First-principles data

With scalar-relativistic MP2, we obtain for an isolated K⁰–Cr⁰ atom pair (CM-frame energies, classical scattering off the repulsive wall of the lowest electronic state found) (remark: not checked against measurements; less sure, as one determinant describes the pair poorly) a momentum-transfer cross section (at 100 eV) of 3.25 Å², a momentum-transfer cross section (at 300 eV) of 1.86 Å², a momentum-transfer cross section (at 1000 eV) of 0.958 Å² and a momentum-transfer cross section (at 3000 eV) of 0.447 Å².
Calculations on an isolated O⁰–Cd⁰ atom pair (CM-frame energies, classical scattering off the repulsive wall of the lowest electronic state found) with scalar-relativistic MP2 (remark: not checked against measurements) yield a momentum-transfer cross section (at 100 eV) of 2.86 Å², a momentum-transfer cross section (at 300 eV) of 1.69 Å², a momentum-transfer cross section (at 1000 eV) of 0.857 Å² and a momentum-transfer cross section (at 3000 eV) of 0.392 Å².
Calculations on an isolated F⁰–La⁰ atom pair (CM-frame energies, classical scattering off the repulsive wall of the lowest electronic state found) with scalar-relativistic PBE0 (remark: not checked against measurements; the basis may hold a barely bound electron too tightly) yield a momentum-transfer cross section (at 3000 eV) of 0.464 Å².
With scalar-relativistic PBE0, we obtain for an isolated Ti⁰–Se⁰ atom pair (CM-frame energies, classical scattering off the repulsive wall of the lowest electronic state found) (remark: not checked against measurements) a momentum-transfer cross section (at 100 eV) of 3.90 Å², a momentum-transfer cross section (at 300 eV) of 2.36 Å², a momentum-transfer cross section (at 1000 eV) of 1.17 Å² and a momentum-transfer cross section (at 3000 eV) of 0.585 Å².
With scalar-relativistic MP2, we obtain for an isolated Y⁰–Bi⁰ atom pair (CM-frame energies, classical scattering off the repulsive wall of the lowest electronic state found) (remark: not checked against measurements; less sure, as one determinant describes the pair poorly) a momentum-transfer cross section (at 100 eV) of 5.97 Å², a momentum-transfer cross section (at 300 eV) of 3.73 Å², a momentum-transfer cross section (at 1000 eV) of 2.09 Å² and a momentum-transfer cross section (at 3000 eV) of 1.15 Å².
Calculations on an isolated B⁰–Ba⁰ atom pair (CM-frame energies, classical scattering off the repulsive wall of the lowest electronic state found) with scalar-relativistic ωB97M-V (remark: not checked against measurements) yield a momentum-transfer cross section (at 100 eV) of 3.02 Å², a momentum-transfer cross section (at 300 eV) of 1.63 Å², a momentum-transfer cross section (at 1000 eV) of 0.737 Å² and a momentum-transfer cross section (at 3000 eV) of 0.309 Å².
With scalar-relativistic LDA, we obtain for an isolated Co⁰–Ag⁰ atom pair (CM-frame energies, classical scattering off the repulsive wall of the lowest electronic state found) (remark: not checked against measurements) a momentum-transfer cross section (at 100 eV) of 4.04 Å², a momentum-transfer cross section (at 300 eV) of 2.53 Å², a momentum-transfer cross section (at 1000 eV) of 1.40 Å² and a momentum-transfer cross section (at 3000 eV) of 0.763 Å².
With scalar-relativistic PBE0, we obtain for an isolated Os⁰–Pt⁰ atom pair (CM-frame energies, classical scattering off the repulsive wall of the lowest electronic state found) (remark: not checked against measurements) a momentum-transfer cross section (at 100 eV) of 5.30 Å², a momentum-transfer cross section (at 300 eV) of 3.66 Å², a momentum-transfer cross section (at 1000 eV) of 2.23 Å² and a momentum-transfer cross section (at 3000 eV) of 1.32 Å².
Calculations on an isolated N⁰–Zr⁰ atom pair (CM-frame energies, classical scattering off the repulsive wall of the lowest electronic state found) with scalar-relativistic ωB97M-V (remark: not checked against measurements) yield a momentum-transfer cross section (at 100 eV) of 2.49 Å², a momentum-transfer cross section (at 300 eV) of 1.53 Å², a momentum-transfer cross section (at 1000 eV) of 0.730 Å² and a momentum-transfer cross section (at 3000 eV) of 0.322 Å².
Calculations on an isolated H⁰–Pb⁰ atom pair (CM-frame energies, classical scattering off the repulsive wall of the lowest electronic state found) with scalar-relativistic Hartree-Fock (remark: not checked against measurements) yield a momentum-transfer cross section (at 100 eV) of 1.30 Å², a momentum-transfer cross section (at 300 eV) of 0.635 Å², a momentum-transfer cross section (at 1000 eV) of 0.246 Å² and a momentum-transfer cross section (at 3000 eV) of 0.0896 Å².
Calculations on an isolated pair of neutral Sn and Ta atoms (lowest electronic state found, classical scattering by the repulsive part of the potential, by centre-of-mass energy) with scalar-relativistic ωB97M-V (remark: not checked against measurements) yield a momentum-transfer cross section (at 100 eV) of 5.56 Å², a momentum-transfer cross section (at 300 eV) of 3.58 Å², a momentum-transfer cross section (at 1000 eV) of 2.05 Å² and a momentum-transfer cross section (at 3000 eV) of 1.16 Å².
With scalar-relativistic CCSD(T), we obtain for an isolated Cs⁰–Au⁰ atom pair (CM-frame energies, classical scattering off the repulsive wall of the lowest electronic state found) (remark: not checked against measurements) a momentum-transfer cross section (at 100 eV) of 5.92 Å² and a momentum-transfer cross section (at 300 eV) of 3.94 Å².